At the B3LYP-D4/C-PCM with 12 explicit outer waters level, the aqueous species Cu(H₂P₂O₇)(H₂O)₂⁻ (seesaw, singlet, ligand bound by 2 phosphoryl O, protonated at phosphoryl O ×2; ligand, in any protonation state: pyrophosphate) shows a mean bond length from Cu to the ligand's phosphoryl O of 2.163 Å, a mean bond length from Cu to water of 2.218 Å, a number of hydrogen bonds donated to the outer waters of 4 and a number of hydrogen bonds accepted from the outer waters of 8.